| Formula | Case | Functional | Remark | TS energy vs. gas-phase reactant [eV] |
|---|---|---|---|---|
| reaction Mo(CH2CHCH2)Cp(CO)2* → Mo(CH2CHCH2)(CO)2* + (Cp)* on Mo(321) precovered with 10.8 NH per nm² | slab cell with a surface area of 1.67 nm² | r2SCAN+rVV10//rev-vdW-DF2 | the same calculation in rev-vdW-DF2 missed its lab check on clean surfaces' barriers; the path may rise further; only an estimate, as no saddle converged | 1.09 |
| the reaction Ru(CH2CHCHCH2)(PhEt)* → Ru(CH2CHCHCH2)* + PhEt* on Ru(10-15) precovered with 5.9 NH per nm² | 1.69 nm² cell, PhEt: ethylbenzene | optB88-vdW//rev-vdW-DF2 | the same calculation in rev-vdW-DF2 missed its lab check on clean surfaces' barriers; the barrier may be far too high, as the path may not begin at the reactant's lowest pose; the layer rearranges into a higher form than its reference, and a lower one may exist; the search may have missed a lower arrangement of the layer | -2.17 |
| reaction RhCp(CO)2* → Rh(CO)2* + (Cp)* on Rh(211) precovered with 7.9 O per nm² | slab cell with a surface area of 1.78 nm² | r2SCAN+rVV10//rev-vdW-DF2 | the same calculation in rev-vdW-DF2 missed its lab check on clean surfaces' barriers; the layer rearranges into a higher form than its reference, and a lower one may exist; the slab's lower magnetic state isn't used | -2.17 |
| conversion of adsorbed SiH$_4$ to adsorbed SiH$_3$ plus adsorbed hydrogen on Ir(211) covered beforehand by 1.6 hfac per nm² | 1.82 nm² cell, hfac: hexafluoroacetylacetonate | RPBE//rev-vdW-DF2 | the saddle is mainly another motion than the bond's breaking; a reactant or product has no intact minimum | 0.91 |